| Crystal | Space group | Theory | Result | experimental value |
|---|---|---|---|---|
| Sn6As2TeSe3 | C2/m, #12 | HSE06 | calculated energy gap including spin-orbit interaction 0.00 eV | - |
| RbAgMg2F6 (rubidium silver magnesium fluoride) | P4/mmm, #123 | r2SCAN | electron DOS mass mde 0.68 m₀; NC (300 K) 1.4e+19 cm^-3; energy separation between the two lowest conduction bands 4.32 eV; hole mass 4.2 m₀; effective hole mass for density of states calculations 9.1 m₀; effective density of states at the valence band edge at 300 K 6.9e+20 cm^-3 | - |
| VCr2Ir3 intermetallic | Cmmm, #65 | r2SCAN | B0 259 GPa | - |
| Rb2LiAlBi2 | Ibam | r2SCAN with spin–orbit coupling | band gap Eg including spin-orbit coupling (r2SCAN) 0.54 eV | - |
| Sr2TlN (strontium thallium nitride) | Cmcm, #63 | r2SCAN+rVV10 | maximum ρλ over the transport axes 228 ×10⁻¹⁶ Ω m² | - |
| C30H28Cu2N6O12 | P-1, #2 | r2SCAN+rVV10 | mean Bader charge on nitrogen atoms -1.27 e; mean Bader charge on hydrogen atoms 0.25 e; mean Bader charge on copper atoms 1.18 e; mean Bader charge on carbon atoms 0.44 e; mean Bader charge on oxygen atoms -1.25 e | - |
| Mn2ScSiC | Cmcm, #63 | r2SCAN | Sc-3d N(EF) per eV per Sc atom 0.37; Mn-3d N(EF) per eV per Mn atom 0.65; Si-3p N(EF) per eV per Si atom 0.10; C-2p N(EF) per eV per C atom 0.12 | - |
| ZrCoIr intermetallic | Imma, #74 | r2SCAN | magnetic moment 0.59 μ_B/atom | - |
| Hf2Fe3Co intermetallic | R-3m, #166 | r2SCAN | electron occupation of the 5d subshell per hafnium atom 3.2; mean energy of the filled hafnium 5d states measured from the Fermi level -2.61 eV; electron occupation of the 3d subshell per iron atom 6.7; mean energy of the filled iron 3d states measured from the Fermi level -2.77 eV; electron occupation of the 3d subshell per cobalt atom 7.7; mean energy of the filled cobalt 3d states measured from the Fermi level -2.78 eV | - |
| ErMnNi4 intermetallic | F-43m, #216 | r2SCAN | CIELAB lightness L* 84; CIELAB a* 0.00; b* coordinate in CIELAB colour space 8; CIELAB chroma 9 | - |
| ZnKP3O9 | R3, #146 | HSE06 | calculated Eg^dir 7.23 eV; calculated energy gap including spin-orbit interaction 7.10 eV | - |
| CaNi4P2 | P42/mnm | r2SCAN | mean atoms-in-molecules (AIM) basin volume for Ca 11.3 Å³; mean atoms-in-molecules (AIM) basin volume for Ni 11.5 Å³; mean atoms-in-molecules (AIM) basin volume for P 15.8 Å³ | - |
| Ba7PdB6O18 | R-3, #148 | r2SCAN | electron occupation of the 2p subshell per oxygen atom 5.1; O 2p-band center vs. VBM (occupied states) -2.31 eV | - |
| Al3CuRh2Zr2Hf | Amm2, #38 | r2SCAN | R(450 nm) 56 %; R(550 nm) 58 %; R(633 nm) 57 %; R(650 nm) 58 % | - |
| CsKRhF6 (cesium potassium rhodium fluoride) | P312, #149 | r2SCAN shifted to the HSE06 gap | calculated blueshift of the absorption onset from the bandgap 0.09 eV; E_onset (direct absorption, α = 10/μm) 5.21 eV; direct-transition absorption coefficient α(589 nm) 0.00 per μm; ideal PCE at 0.5 μm absorber thickness (direct transitions only) 1.9 % | - |
| NaCd2Zn2P3 | R-3m | r2SCAN | mean atoms-in-molecules (AIM) basin volume for Na 9.4 Å³; mean atoms-in-molecules (AIM) basin volume for Cd 20.5 Å³; mean atoms-in-molecules (AIM) basin volume for Zn 16.6 Å³; mean atoms-in-molecules (AIM) basin volume for P 27.8 Å³ | - |
| Pd8AgAs2 | Cm | r2SCAN | electronic DOS at the Fermi energy 0.43 per eV per atom | - |
| Ba2AuP (barium gold phosphide) | R-3m, #166 | r2SCAN+rVV10 | energy offset between the first and second valence bands 0.00 eV | - |
| PON | Cc | r2SCAN | energy offset between the first and second valence bands 0.29 eV | - |
| C13H22O2 | Cc, #9 | r2SCAN+rVV10 | mean Bader charge on carbon atoms 0.07 e; mean Bader charge on hydrogen atoms 0.07 e; mean Bader charge on oxygen atoms -1.21 e | - |
| SrBi3 | C2/m | r2SCAN+rVV10 | shortest Bi–Bi distance 2.99 Å; dNN(Sr–Bi) 3.44 Å | - |
| NaLiTl2F8 (sodium lithium thallium fluoride) | P2/m, #10 | r2SCAN | mean Bader charge on sodium atoms 0.91 e; mean Bader charge on lithium atoms 0.93 e; mean Bader charge on thallium atoms 1.97 e; mean Bader charge on fluorine atoms -0.72 e | - |
| ZnTiO3 (zinc titanium oxide) | Cmc21, #36 | r2SCAN | modulus of rigidity (G) 66.8 GPa; modulus of elasticity 177 GPa; Poisson ratio 0.32; calculated density 5.08 g/cm3; bulk modulus 164 GPa; A^U 0.38 | ZnTiO3 (R-3): density 5.16 g/cm³ |
| ThTiSi3 (thorium titanium silicide) | P63/mmc, #194 | r2SCAN | E_form -0.71 eV/atom | - |
| LaSiF | Cmcm, #63 | r2SCAN | ħω_p 2.04 eV; rms Fermi velocity ⟨v_F²⟩^(1/2) 4.00 ×10⁵ m/s; ρλ 51.9 ×10⁻¹⁶ Ω m²; plasma frequency along the direction where it is lowest 0.65 eV; maximum plasma energy ħω_p 2.58 eV; ρλ product along the best axis 36.4 ×10⁻¹⁶ Ω m² | - |
| AuCrS2 (gold chromium sulfide) | R3m, #160 | r2SCAN | magnetic moment 0.00 μ_B/atom | - |
| CrTiN2 | R-3m | r2SCAN | principal EFG component Vzz at the Cr site 1.86 ×10²¹ V/m²; quadrupole asymmetry parameter for chromium 0.00; Cr NQCC (absolute value) 6.76 MHz; highest pure quadrupole resonance frequency of chromium 3.38 MHz; principal EFG component Vzz at the Ti site 0.13 ×10²¹ V/m²; quadrupole asymmetry parameter for titanium 0.00 | - |
| Sr2Mg3Ga2 | C2/m | r2SCAN | principal EFG component Vzz at the Sr site 4.41 ×10²¹ V/m²; quadrupole asymmetry parameter for strontium 0.74; Sr NQCC (absolute value) 32.5 MHz; highest pure quadrupole resonance frequency of strontium 5.17 MHz; principal EFG component Vzz at the Ga site 4.03 ×10²¹ V/m²; quadrupole asymmetry parameter for gallium 0.18 | - |
| Ca2Ba3Ge2N6 | C2/c, #15 | r2SCAN | mean atoms-in-molecules (AIM) basin volume for Ba 25.7 Å³; mean atoms-in-molecules (AIM) basin volume for Ca 13.8 Å³; mean atoms-in-molecules (AIM) basin volume for Ge 9.6 Å³; mean atoms-in-molecules (AIM) basin volume for N 18.7 Å³ | - |
| Ca2La4Bi3N2 (calcium lanthanum bismuth nitride) | I4/mmm, #139 | r2SCAN+rVV10 | mean atoms-in-molecules (AIM) basin volume for Ca 16.1 Å³; mean atoms-in-molecules (AIM) basin volume for La 23.2 Å³; mean atoms-in-molecules (AIM) basin volume for Bi 52.9 Å³; mean atoms-in-molecules (AIM) basin volume for N 18.4 Å³ | - |
| SrMgPt2Ga4 | Amm2 | r2SCAN | width of the energy range where the principal components of Re ε differ in sign 0.00 eV; average interband contribution to Im(ε) in the 800–2500 nm range 40 | - |
| KBrCl6 | C2/m, #12 | r2SCAN | electronic band gap at the r2SCAN level without SOC 2.18 eV | - |